DFT results

| formula | symmetry | system | theory | formation energy [eV] |
|---|---|---|---|---|
| Ge2Si | P3m1 | neutral Ge-on-Si antisite (site 2 of 4), 36-atom cell, Si-rich | PET-MAD-S 1.6 (machine-learned potential) | -0.03 |